Calculated properties

[AM05] tetragonal LaBiAl2O6 [I-42m, No. 121]: calculated band gap = 2.5 eV
[PBE] PtCu2Al [Cmmm], on the lattice of NiCu2Al: calculated band gap = 0.0 eV
[PBEsol] orthorhombic Ta2AgAl [Pmmm, No. 47]: calculated band gap = 0.0 eV
[HSE06@PBE] 3R-WS2 [R3m, No. 160]: calculated band gap = 1.4 eV; vs experimental value: optical gap = 2.07 eV (3R)
[HSE06@PBE] cubic HfSiO4 [F-43m, No. 216], -2.4% (001) biaxial strain: calculated band gap = 6.3 eV; vs experimental value: unstrained HfSiO4 (amorphous): band gap = 6.0 eV
[LDA] tetragonal YTaO4 [P4/nbm, No. 125]: calculated band gap = 4.1 eV; vs experimental value: YTaO4 (phase not stated): optical gap = 5.0 eV (luminescence excitation spectrum)
[PW91] tetragonal Fe3Co2Ni7 [P-4m2, No. 115], +2.4% (001) biaxial strain: calculated band gap = 0.0 eV
[HSEsol] trigonal AlInGa2O6 [P-3m1, No. 164]: calculated band gap = 3.8 eV
[rev-vdW-DF2] orthorhombic ordered Zr0.5Ti0.5Si [Pmn21, No. 31], -0.5% (001) biaxial strain: calculated band gap = 0.0 eV
[HSE06] rhombohedral ordered CdSe0.4Te0.6 [R3m, No. 160]: calculated band gap = 1.0 eV; vs experimental value: CdSe0.4Te0.6 (alloy): band gap = 1.32 eV (minimum of gap versus composition)
[SCAN] In4Se3S [P3m1], P3m1 order with 0% unlike pairs: calculated band gap = 0.7 eV
[PBE] hexagonal Al3CuS3Te2 [P-62m, No. 189]: calculated band gap = 0.0 eV